Calculations on CrNi2 in Pnma with DFT-PBEsol yield a B_0 of 258 GPa.
With SevenNet-0 (machine-learned potential), we obtain for CdHg₇S₅Se₃ in P3m1 a B_0 of 46 GPa.
Calculations on Mn2Co3Ge in P-3m1 (at 6 GPa) with MACE-MPA-0 (machine-learned potential) yield a B_0 of 204 GPa.
Calculations on NbO₂ in C2/m with DFT-r2SCAN yield a B_0 of 183 GPa. Experimentally, NbO2 (I41/a) has a bulk modulus of 235 GPa.
Calculations on Cs₂ThBr₆ in Fm3̄m with DFT-PBEsol yield a B_0 of 10 GPa.
With DFT-HSE06, we obtain for LaFe2Ge in P63/mmc (remark: doubtful: the cell isn't fully relaxed) a B_0 of 70 GPa.
With PET-OMat-S (machine-learned potential), we obtain for GdCoIn₅ in P4/mmm a B_0 of 65 GPa.
With PET-OMAD-S (machine-learned potential), we obtain for Cu2SiS2Te in Imm2 a B_0 of 76 GPa.
With DFT-HSE06, we obtain for BeCdHgS₃ in Cm a B_0 of 68 GPa.
Calculations on PtCoNi in P3m1 with DFT-r2SCAN yield a B_0 of 229 GPa.
Calculations on Hf₂MoPt in P4/mmm with DFT-r2SCAN yield a B_0 of 183 GPa.
Calculations on LaPd₄Ga in Cmmm with PET-OMat-S (machine-learned potential) yield a B_0 of 120 GPa.
Calculations on Ta₃Cr₄ in I4/mmm (on the lattice of Ta3Nb4) with DFT-r2SCAN (remark: doubtful) yield a B_0 of 16 GPa.
With SevenNet-l3i5 (machine-learned potential), we obtain for LaYCu₂O₄ in P3̄m1 a B_0 of 107 GPa.
Calculations on CrRh2 in I4/mmm with DFT-PBEsol yield a B_0 of 285 GPa.
With DFT-PBEsol, we obtain for Cr₂Ir₃Pt₃ in Fmmm a B_0 of 305 GPa.